DFT results

| compound | symmetry | case | functional | remark | result | experiment |
|---|---|---|---|---|---|---|
| triclinic ordered Al<sub>0.75</sub>Ga<sub>0.25</sub>O | No. 1 | +1.2% uniaxial strain along [001] | DFT-HSE06 | - | calculated band gap 3.33 eV | - |
| hexagonal Ti<sub>2</sub>AgCuGa<sub>2</sub> | No. 187 | at 12 GPa | DFT-PBEsol | - | calculated band gap 0.00 eV | - |
| cubic Co<sub>3</sub>InN | No. 221 | on the lattice of Co3PdN | DFT (LDA) | - | density of states within about 0.2 eV of the Fermi level 0.796 states/eV per atom; spin polarisation near the Fermi level -26.37 %; largest spin moment on one atom 0.741 μB | - |
| monoclinic Sc<sub>2</sub>O<sub>3</sub> | No. 12 | on the lattice of Ga2O3 | DFT-HSE06 | doubtful: a control may not isolate what it is meant to, or may not be quite as described | calculated smallest direct gap 4.783 eV | unstrained Sc2O3 (Ia-3): band gap 6.0 eV (approximate) |
| trigonal Hf<sub>2</sub>NbC<sub>3</sub> | No. 164 | -0.8% uniaxial strain along [0001] | r²SCAN+SOC | - | volume 12.0 Å³ per atom | - |
| tetragonal SrAu<sub>2</sub>O<sub>2</sub> | No. 141 | - | r²SCAN+D4 | - | calculated smallest direct gap 1.736 eV | - |
| A15 V3Ge | Pm-3n | - | TM | - | formation energy -0.44 eV per atom | formation enthalpy -0.3659 eV/atom (cubic, 298 K) |
| hexagonal ordered Zn<sub>0.75</sub>Cd<sub>0.25</sub>S | No. 186 | - | Stillinger-Weber (force field) | - | energy of mixing from CdS and ZnS in the P63mc structure 8.341 meV/atom | - |
| monoclinic InB<sub>3</sub>As<sub>2</sub>Sb<sub>2</sub> | No. 5 | - | HSE12 | - | calculated band gap 0.85 eV | - |
| rhombohedral AgYTe<sub>2</sub> | No. 160 | - | HSE03 | - | lowest optical phonon at the zone centre (negative if imaginary) 19.03 cm⁻¹ | - |
| tetragonal HfTa<sub>2</sub>NbC<sub>4</sub> | No. 123 | - | SevenNet-l3i5 (machine-learned potential) | without LO-TO splitting | highest zone-center phonon 657 cm⁻¹ | - |
| rhombohedral MgZn<sub>4</sub>S<sub>3</sub>Te<sub>2</sub> | No. 160 | - | DFT-PBEsol | doubtful: the gap is so narrow that the bands may be inverted | electron effective mass 0.13 electron masses | - |
| hexagonal ordered In<sub>0.5</sub>Al<sub>0.5</sub>Ag<sub>3</sub> | No. 187 | - | DFT-r2SCAN | - | density of states within about 0.2 eV of the Fermi level 0.291 states/eV per atom | - |
| cubic MnPd<sub>2</sub>Pb | No. 225 | on the lattice of MnPd2Sn | DFT-HSE06 | - | lowest optical phonon at the zone centre (negative if imaginary) 107.0 cm⁻¹ | - |
| tetragonal Hf<sub>4</sub>AgZn | No. 123 | - | DFT-r2SCAN | - | volume 20.0 Å³ per atom | - |
| Pd2In3 | P-3m1 | - | optB88-vdW | without LO-TO splitting | highest zone-center phonon 169 cm⁻¹ | - |